Simulation summary

- non-crystalline Al2O3 carrying 7.2 fluorine atoms per nm² of surface, F atom (bonded to Mo, and to Al of the surface) of intact adsorbed MoF6, adsorbed at an areal density of 0.90/nm²: r2SCAN on r2SCAN+rVV10 geometries (remark: one small patch, and a learned potential made the glass; the surface is metastable, as it has a lower form; at best metastable, as a reacted form is lower) Bader atomic charge q(F) in the electronic ground state -0.71 e
- dried amorphous SiO2, with strained, exposed Si and 1.4 free OH per nm², F atom (in F5W; bonded to W; one of 5 alike) of reacted WF6 (split into F5W (on O) and F (on Si)), coverage 0.69 per nm²: r2SCAN on r2SCAN+rVV10 geometries (remark: one small patch, and a learned potential made the glass; the surface is metastable, as it has a lower form; other products may be lower) Bader atomic charge q(F) in the electronic ground state -0.58 e, initial-state F 1s CLS range over like atoms (max − min) 0.53 eV
- β-Si3N4(0001) termination carrying 6.0 NH2 + 6.0 NH per nm², F atom (bonded to Cl; accepting an H bond from N; one of 3 alike) of intact adsorbed ClF3, adsorbed at an areal density of 0.67/nm²: r2SCAN on r2SCAN+rVV10 geometries (remark: at best metastable, as a reacted form is lower) Bader atomic charge q(F) in the electronic ground state -0.55 e, initial-state F 1s CLS range over like atoms (max − min) 0.36 eV
- Ru(0001) fully covered with fcc-site H, F atom (in HF, which has no bond to the surface; bonded to H) of reacted atomic F (turned into HF (with H from the slab, with no bond to the surface)), adsorbed at an areal density of 0.99/nm²: r2SCAN on r2SCAN+rVV10 geometries (remark: other products may be lower) Bader atomic charge q(F) in the electronic ground state -0.81 e
- Si(100)-(2×1) with the dangling bond of every dimer atom saturated by one Cl, F atom (bonded to Hf; F-Hf 1.96 Å) of intact adsorbed HfF4, adsorbed at an areal density of 0.85/nm²: r2SCAN on r2SCAN+rVV10 geometries (remark: at best metastable, as a reacted form is lower) Bader atomic charge q(F) in the electronic ground state -0.76 e, Bader charge on F in the core-hole state, including the charge of the hole -0.03 e, change in adsorbate Bader electron population from the ground state to the core-hole state (overestimates electron transfer) 0.14
- a-HfO2 with OH coverage of 6.7 nm⁻², F atom (bonded to Xe, and to Hf of the surface) of intact adsorbed XeF2, adsorbed at an areal density of 0.84/nm²: r2SCAN on r2SCAN+rVV10 geometries (remark: one small patch, and a learned potential made the glass; at best metastable, as a reacted form is lower; less sure, as electrons probably drifted into a level that the hole pulls down) Bader charge on F in the core-hole state, including the charge of the hole -0.02 e, change in adsorbate Bader electron population from the ground state to the core-hole state (overestimates electron transfer) 0.37
- clean Mo(110) surface, F atom (bonded to 3 Mo of the surface) of adsorbed atomic F, adsorbed at an areal density of 0.89/nm²: r2SCAN on r2SCAN+rVV10 geometries Bader atomic charge q(F) in the electronic ground state -0.75 e, Bader charge on F in the core-hole state, including the charge of the hole -0.09 e, change in adsorbate Bader electron population from the ground state to the core-hole state (overestimates electron transfer) 0.34
- NiSi (Pnma), F diffusing interstitially, on the way F takes a site of Si and pushes that atom out, at the highest saddle for diffusion in three dimensions, F next to 2 Si and 2 Ni: r²SCAN partial charge on fluorine from Bader analysis -0.98 e, QTAIM atomic basin volume of F 8.7 Å³